DFT results

crystal	case	functional	remark	result
TiN (100), bare	reaction [C2H5S]* + Ru(EtCp)2 → EtCp* + [C2H5S]Ru(EtCp) (Ru(EtCp)2 = bis(ethylcyclopentadienyl)ruthenium) at a full inhibitor layer of diethyl sulfide (bound by Et2S → C2H5S* + C2H5*; 2.2 per nm²), 1.78 nm² cell, gas at 10 Pa	transition-state theory on rev-vdW-DF2//r²SCAN+rVV10	not checked against measurements; an unconfirmed saddle; the product can fall back, so it assumes a further step that takes 1 s; the separated products may be too high; with estimated vibrations	log10 of the net rate per site in s⁻¹, ignoring competing reactions (150 °C) -22.8; log10 of the net rate per site in s⁻¹, ignoring competing reactions (250 °C) -20.6; log10 of the net rate per site in s⁻¹, ignoring competing reactions (350 °C) -16.9
clean Cu(111)	reaction Ru(chd)(CO)3 → Ru(CO)3* + chd* (Ru(chd)(CO)3 = tricarbonyl(1,3-cyclohexadiene)ruthenium) at a full inhibitor layer of aniline (bound by aniline → C6H6N* + ½ H2; 5.4 per nm²), 1.48 nm² cell, gas at 10 Pa	transition-state theory on r²SCAN+rVV10	not checked against measurements; a surface atom is drawn up, over an unknown barrier; from a constrained structure, not a true saddle; the final products' energy is unknown; with estimated vibrations	log10 of the net rate per site in s⁻¹, ignoring competing reactions (150 °C) -36.6; log10 of the net rate per site in s⁻¹, ignoring competing reactions (250 °C) -29.7; log10 of the net rate per site in s⁻¹, ignoring competing reactions (350 °C) -24.9
amorphous HfO2 with 6.7 OH per nm²	HfCl4 adsorbed on a full inhibitor layer of 1,2-ethanedithiol (bound by ethanedithiol + OH* → C2H5S2* + H2O; 3.3 per nm²), less one molecule per cell,, 1.19 nm² cell, gas at 10 Pa	transition-state theory on r²SCAN+rVV10	not checked against measurements; one patch of a glass that a learned potential made; with estimated vibrations	log10 of the equilibrium fractional coverage by the intact molecule, ignoring reactions (250 °C) -1.1
wurtzite CoO(0001) with 5.7 bridging OH per nm² (a model of cobalt's native oxide)	reaction RuCpEt(CO)2 → Ru(C5H5)(CO)2* + Et* (RuCpEt(CO)2 = dicarbonyl(cyclopentadienyl)(ethyl)ruthenium), 1.40 nm² cell, gas at 10 Pa	transition-state theory on HSE06-D3(BJ)//r²SCAN+rVV10	r2SCAN+rVV10 missed its lab check on sticking probabilities; a lower path may exist; the product can fall back, so it assumes a further step that takes 1 s; the saddle may be that of another motion; with estimated vibrations	log10 of the net rate per site in s⁻¹, ignoring competing reactions (150 °C) -34.3; log10 of the net rate per site in s⁻¹, ignoring competing reactions (250 °C) -30.6; log10 of the net rate per site in s⁻¹, ignoring competing reactions (350 °C) -28.1; log10 of the net rate per site in s⁻¹, ignoring competing reactions (450 °C) -26.3
a-SiO2 slab with 4.1 surface OH per nm²	reaction C6H15Si* + H2O → C6H16OSi + H* at a full inhibitor layer of butyl(dimethylamino)dimethylsilane (bound by SiMe2(nBu)(NMe2) + H* → SiC6H15* + C2H7N; 2.1 per nm²), 1.45 nm² cell, gas at 10 Pa	transition-state theory on ωB97M-V//r²SCAN+rVV10	r2SCAN+rVV10 missed its lab check on layers' densities and losses; a higher saddle may lie on the way; one patch of a glass that a learned potential made; the slab has a lower form	log10 of the net rate per site in s⁻¹, ignoring competing reactions (150 °C) -12.2; log10 of the net rate per site in s⁻¹, ignoring competing reactions (250 °C) -9.9; log10 of the net rate per site in s⁻¹, ignoring competing reactions (350 °C) -8.3; log10 of the net rate per site in s⁻¹, ignoring competing reactions (450 °C) -7.1
clean Ru(0001)	reaction Ru(tmm)(CO)3 → Ru(tmm)(CO)2* + CO* (Ru(tmm)(CO)3 = tricarbonyl(trimethylenemethane)ruthenium) at a full inhibitor layer of (tert-butyl)(dimethylamino)dimethylsilane (bound by SiMe2(tBu)(NMe2) → SiC8H20N* + ½ H2; 1.9 per nm²), less one molecule per cell,, 1.57 nm² cell, gas at 10 Pa	transition-state theory on optB88-vdW//r²SCAN+rVV10	not checked against measurements; an unconfirmed saddle; with estimated vibrations	log10 of the net rate per site in s⁻¹, ignoring competing reactions (150 °C) 4.2; log10 of the net rate per site in s⁻¹, ignoring competing reactions (250 °C) 4.2; log10 of the net rate per site in s⁻¹, ignoring competing reactions (350 °C) 4.1
β-Si3N4(0001) with 6.0 OH and 6.0 NH per nm², carrying the product of O-H* + Ru(EtCp)(NC4H4) → O-Ru(EtCp)* + pyrrole	reaction Ru(EtCp)* + H2 → RuH* + EtCpH, 1.50 nm² cell, gas at 10 Pa	transition-state theory on optB88-vdW//r²SCAN+rVV10	not checked against measurements; a spin crossing wasn't calculated; the saddle may be that of another motion; the slab has a lower form; with estimated vibrations	log10 of the rate constant of the reaction from the adsorbed state in s⁻¹ (250 °C) -26.4
bare cubic TaN(100), distorted	reaction Ru(EtCp)(dmpd) → Ru(EtCp)* + dmpd* (Ru(EtCp)(dmpd) = (2,4-dimethylpentadienyl)(ethylcyclopentadienyl)ruthenium), 1.54 nm² cell	r²SCAN+rVV10	a structure isn't fully relaxed; an unconfirmed saddle; the ideal slab's distortion is peculiar to this cell	Bader charge of the reacting Ta atom at the transition state 2.01 e; Bader charge of the reacting Ru atom at the transition state 0.53 e
clean W(110)	reaction [C8H17S]* + HfCl4 → Cl* + [C8H17S]HfCl3 at a full inhibitor layer of 1-octanethiol (bound by OctSH → C8H17S* + ½ H2; 6.1 per nm²), 1.48 nm² cell, gas at 10 Pa	transition-state theory on rev-vdW-DF2//r²SCAN+rVV10	not checked against measurements; from a constrained structure, not a true saddle; the final products' energy is unknown; the top may be a constrained point on the way into the layer; with estimated vibrations	log10 of the net rate per site in s⁻¹, ignoring competing reactions (150 °C) -65.0; log10 of the net rate per site in s⁻¹, ignoring competing reactions (250 °C) -52.8; log10 of the net rate per site in s⁻¹, ignoring competing reactions (350 °C) -44.4
amorphous MoO3 with 4.1 OH/nm² (model of the native oxide on Mo)	reaction Ru(tmm)(CO)3 → Ru(tmm)(CO)2* + CO (Ru(tmm)(CO)3 = tricarbonyl(trimethylenemethane)ruthenium) at a full inhibitor layer of 3-hexyne (bound by hexyne + H* → C6H11*; 2.7 per nm²), 1.46 nm² cell, gas at 10 Pa	transition-state theory on rev-vdW-DF2//r²SCAN+rVV10	not checked against measurements; an unconfirmed saddle; one patch of a glass that a learned potential made; with estimated vibrations	log10 of the net rate per site in s⁻¹, ignoring competing reactions (250 °C) -15.2; log10 of the net rate per site in s⁻¹, ignoring competing reactions (350 °C) -12.7
H-capped silicon (100)-(2×1) surface, one H on each atom of the dimers	reaction Mo(NtBu)2(NMe2)2 → MoC12H30N4(H)* (in which the surface's Si-H bond parts, with what it took from the surface in brackets; Mo(NtBu)2(NMe2)2 = bis(tert-butylimido)bis(dimethylamido)molybdenum), 2.36 nm² cell	HSE06-D3(BJ)//r²SCAN+rVV10	not checked against measurements	reaction energy (from the separated reactants to the adsorbed products) -0.67 eV
Cu2O(100) with 5.6 bridging OH per nm² (a model of copper's native oxide), carrying the product of O-H* + Ru(dmpd)2 → O-Ru(dmpd)* + Hdmpd	reaction Ru(dmpd)* + H2 → RuH* + Hdmpd, 1.43 nm² cell	optB88-vdW//r²SCAN+rVV10	not checked against measurements; the precursor's own reaction is doubtful; the reference surface relaxed to a lower form	reaction energy (from the separated reactants to the adsorbed products) -0.13 eV; reaction energy (from the separated reactants to the separated products) 2.50 eV; reaction energy (from the separated reactants to the separated products, with the surface annealed) 1.90 eV; desorption energy of the gaseous product 2.63 eV
clean Mo(110)	reaction MoF6 → MoF6* (between the inhibitors) at a full inhibitor layer of butanal (bound by butanal → C4H7O* + ½ H2; 5.9 per nm²), less one molecule per cell,, 1.54 nm² cell	r²SCAN+rVV10	not checked against measurements; the top may be a constrained point on the way into the layer	transition-state energy (relative to the separated reactants) -1.31 eV
hydroxylated monoclinic ZrO2(-111) with 4.5 bridging OH nm⁻²	tetrakis(dimethylamido)zirconium adsorbed on a full inhibitor layer of butanethiol (bound by BuSH + OH* → C4H9S* + H2O; 3.0 per nm²), less one molecule per cell,, 1.33 nm² cell	transition-state theory on rev-vdW-DF2//r²SCAN+rVV10	not checked against measurements; it binds more strongly between the inhibitors; with estimated vibrations	log10 of the rate constant of molecular desorption in s⁻¹ (150 °C) 12.9
a-Si2N2O surface with 1.7 NH2 nm⁻², 3.4 OH nm⁻² and 3.4 NH nm⁻²	reaction N-H* + MoCl5 → N-MoCl4* + HCl, 1.18 nm² cell, gas at 10 Pa	transition-state theory on rev-vdW-DF2//r²SCAN+rVV10	this method missed its lab check on sticking probabilities; its edge-sharing tetrahedra may be unusually reactive; one patch of a glass that a learned potential made; the slab has a lower form; with estimated vibrations	log10 of the reaction probability per collision (250 °C) -2.3
amorphous Al2O3 with 7.2 OH per nm²	reaction O-H* + SiMe3(NMe2) → O-SiMe3* + HNMe2 (SiMe3(NMe2) = (dimethylamino)trimethylsilane), 1.11 nm² cell, gas at 10 Pa	transition-state theory on r²SCAN+rVV10	this method missed its lab check on sticking probabilities; one patch of a glass that a learned potential made; the saddle may be that of another motion; the slab has a lower form	log10 of the reverse rate constant in s⁻¹ (250 °C) -2.8